Crystal & System & Theory & Remark & Reaction energy ΔE for taking up the ligand [eV] \\
\hline
amorphous-phase AlF3 & reaction Al(CH3)2* + F* + CH4(g) → Al(CH3)3* + HF(g) at a top Al atom (originally bonded to 5 F), 1.39 nm² surface cell & RPBE//r2SCAN+rVV10 & not checked against measurements; a state may be metastable; one site of one small amorphous model & 2.98 \\